Computed values

Compound & Space group & System & Functional & Remark & Result \\
\hline
Cd5Zn2S7 & Cm & - & TASK & - & computed largest spacing between adjacent energy levels near the Fermi level 2.801 eV; computed HOMO-LUMO energy gap ΔE_HL 2.801 eV \\
clinopyroxene FeLiO₆Si₂(001) surface & C2/c, No. 15 & 9.9-Å-thick slab & HSE06 & not the ground state & largest atomic spin magnetic moment 4.083 μ_B \\
In₇P₂Sb₅ & P1, No. 1 & V_Sb⁰ defect (site 4 of 5), 28-atom supercell & r2SCAN & - & average outward relaxation of the first-neighbor shell around the defect -0.268 Å; maximum atomic displacement in the host lattice 0.758 Å \\
Al₂As₂GaP(010) surface & Imm2, No. 44 & 11.9-Å-thick slab & r2SCAN & - & ionisation energy 5.54 eV \\
OSbYZn & P4/nmm, No. 129 & - & BEEF-vdW & - & computed direct gap E_g,dir 0.504 eV \\
FeCo3Ga2 & P4/mmm & - & PBEsol & - & compression modulus 204 GPa \\
AlPd₆Sn₂(10-10) surface & P-62m, No. 189 & 6.1-Å-thick slab & r2SCAN & - & E_surf 1.28 J/m2 \\
Cd₂Hg₂SSe₃(11-20) surface & P3m1, No. 156 & 10.7-Å-thick slab & r2SCAN & - & ionisation energy 5.80 eV \\